Task: estimate the HSE06 result for an O vacancy near the interface of amorphous La2O3 on amorphous SiO2 (5.8 Å into the amorphous SiO2 from interface 2, at a site bonded to 2 Si) (remark: one site in one model; includes a wider rearrangement of the stack; not converged with the cell's size; an unsure charge correction; this method missed its lab check).
Answer: +2/0 trap level above the valence band edge of amorphous La₂O₃ 2.92 eV, energy from the +2/0 transition level up to the amorphous La₂O₃ CBM 1.80 eV, +2/0 trap level above the valence band edge of amorphous SiO₂ 5.14 eV and energy from the +2/0 transition level up to the amorphous SiO₂ CBM 2.33 eV